DFT results

[r2SCAN] CsRhAuAs (P4/nmm): ΔEf = -0.54 eV/atom
[r2SCAN+rVV10] SrBi4Te4 (P-3m1): ΔEf = -0.57 eV/atom
[r2SCAN] potassium metasilicate (Cmcm): ΔEf = -2.52 eV/atom; vs observed: K2SiO3 (phase not stated): formation enthalpy -365.9 kcal/mol (298 K)
[r2SCAN] ErCdGa (P-62m): ΔEf = -0.59 eV/atom
[r2SCAN+rVV10] Ta2NS2 (R-3m): ΔEf = -1.21 eV/atom
[HSE06] K2CuTaSe4 (Fddd): ΔEf = -1.08 eV/atom
[r2SCAN] RhBeAl (P-62m): ΔEf = -0.55 eV/atom
[r2SCAN+D4] C6H12PON3 (R3m): ΔEf = -0.18 eV/atom
[r2SCAN+rVV10] CsSnBr3 (C2/m): ΔEf = -1.34 eV/atom
[r2SCAN] lithium metagermanate (Pnma): ΔEf = -2.12 eV/atom
[r2SCAN+U] CsCoO2 (Pnma): ΔEf = -1.38 eV/atom
[r2SCAN] Ru4Pt4Sb (Pmma): ΔEf = -0.07 eV/atom
[r2SCANh] kyawthuite (BiSbO4) (C2/c): ΔEf = -1.43 eV/atom
[r2SCAN] tribasic copper chloride (C2/m): ΔEf = -0.91 eV/atom; vs observed: Cu4Cl2(OH)6 (atacamite, Pnma): formation enthalpy -396.2 kcal/mol
[r2SCAN+rVV10] CsAgSc2S4 (R-3m): ΔEf = -1.71 eV/atom
[r2SCAN] CuHf2N3 (R-3m): ΔEf = -1.43 eV/atom
[r2SCAN+U+rVV10] Ca4CoO5 (I4/m): ΔEf = -2.85 eV/atom
[r2SCAN+rVV10] RbCu2As4 (Fddd): ΔEf = -0.21 eV/atom
[HSE06] sodium bismuth tungstate (P-1): ΔEf = -1.97 eV/atom
[r2SCAN] RbZrSbO5 (Pnma): ΔEf = -2.40 eV/atom
[r2SCAN+D4] LuAgOSe (P4/nmm): ΔEf = -2.11 eV/atom
[PBE] TmAu4 (I4/m): ΔEf = -0.61 eV/atom
[PBE] CdI2-type ytterbium(II) iodide: ΔEf = -1.52 eV/atom
[r2SCAN+rVV10] Rb2ScSe2F (P-3m1): ΔEf = -2.22 eV/atom